Calculated properties

a-InGaZnO (In:Ga:Zn = 3:2:1), O atom (bonded to 1 In, 1 Ga and 1 Zn; to 1 In, 1 Ga and 2 Zn without the defect; 2.80 Å from the defect) at an O vacancy (charge 0; the missing O was bonded to 1 In, 2 Ga and 1 Zn; nearest metals In at 1.6 Å, Ga at 1.6 Å, Ga at 2.7 Å, Zn at 3.1 Å and Ga at 3.2 Å) | HSE06 on r2SCAN geometries (remark: such values missed their lab check; a learned potential made the glass; the structure isn't a minimum in HSE06) | quadrupole coupling C_Q of ¹⁷O 5.14 MHz
a-InGaZnO (In:Ga:Zn = 5:1:3), O atom (bonded to 3 In and 1 Zn; 1.73 Å from the defect) at interstitial H (charge -1; as a hydroxyl; nearest metals In at 2.5 Å, In at 2.5 Å, Zn at 2.5 Å, In at 2.6 Å and In at 2.7 Å) | HSE06 on r2SCAN geometries (remark: such values missed their lab check; a learned potential made the glass; it may ionize in a larger cell; metals trap two of the electrons, and in HSE06 such forms are almost never as stable as charge +1; includes a lasting rearrangement of the glass) | quadrupole coupling C_Q of ¹⁷O 3.45 MHz
amorphous In-Zn mixed oxide with a molar In-to-Zn ratio of 1:1, O atom (bonded to 3 In and 1 Zn at 2.09 to 2.19 Å), pristine structure from quench run 6 | HSE06 on r2SCAN geometries (remark: such values missed their lab check; a learned potential made the glass) | quadrupole coupling C_Q of ¹⁷O 1.49 MHz
amorphous Ga-Zn mixed oxide with a molar Ga-to-Zn ratio of 1:2, O atom (bonded to 2 Ga and 1 Zn; 3.70 Å from the defect) at interstitial H (charge -1; as a hydroxyl; nearest metals Ga at 2.5 Å, Zn at 2.6 Å, Zn at 2.7 Å, Zn at 2.8 Å and Ga at 2.8 Å) | HSE06 on r2SCAN geometries (remark: such values missed their lab check; a learned potential made the glass; metals trap two of the electrons, and in HSE06 such forms are almost never as stable as charge +1) | quadrupole coupling C_Q of ¹⁷O 5.38 MHz